Computed values

MS2 predicts that BaSr₂Cu₃As₃ [R32] (remark: doubtful: it includes the strain energy of another functional's geometry) has a ΔE_mix vs. P-6m2 SrCuAs and P-6m2 BaCuAs of 8.020 meV/atom.